Computed values

According to DFT-r2SCAN, CuTe2 (copper ditelluride) (No. 205) has a field gradient Vzz (Cu) of 0.61 ×10²¹ V/m², a field gradient's asymmetry (Cu) of 0.00, a quadrupole coupling size (Cu) of 3.22 MHz, a highest NQR line (Cu) of 1.61 MHz, a field gradient Vzz (Te) of 42.2 ×10²¹ V/m² and a field gradient's asymmetry (Te) of 0.00. At the DFT-r2SCAN level, intermetallic Ba6Ag3Au (No. 11) shows a states at the Fermi level per eV per atom of its element (Ba 5d) of 0.81, a states at the Fermi level per eV per atom of its element (Ag 4d) of 0.019 and a states at the Fermi level per eV per atom of its element (Au 5d) of 0.033. At the DFT-r2SCAN level, La2TeF4 (No. 166) shows an electron density of states mass of 9.4 m_e, an effective density of conduction states at 300 K of 7.3e+20 per cm³, a distance to the next conduction band of 0.10 eV, a hole mass of 0.97 m_e, a hole density of states mass of 3.3 m_e and an effective density of valence states at 300 K of 1.5e+20 per cm³. At the DFT-HSE06 level, Ba2CeReO6 (C2/m) shows a calculated least direct gap of 1.37 eV. According to DFT-r2SCAN, CsMoO3(IO3) (cesium molybdenyl iodate) (No. 33) has a nearest neighbours (Mo–O) of 1.72 Å, a nearest neighbours (I–O) of 1.81 Å and a nearest neighbours (Cs–O) of 3.03 Å. According to r²SCAN+U shifted to the HSE06 gap, Zn2GaV3O8 (zinc gallium vanadium oxide) (No. 148) has a refractive index at 589 nm (across c) of 2.22 and a refractive index at 589 nm (along c) of 2.05. At the r²SCAN+U+rVV10 level, CsRb2Mn3Cl9 (cesium rubidium manganese chloride) (No. 166) shows a net magnetic moment of 0.00 μB/atom. At the r²SCAN+U level, TlGaUCl6 (P-31c) shows an electron density of states mass of 14 m_e, an effective density of conduction states at 300 K of 1.4e+21 per cm³, a distance to the next conduction band of its spin of 0.00 eV, a distance to the conduction bottom of the other spin of 0.91 eV, a hole mass of 1.5 m_e and a hole density of states mass of 0.90 m_e.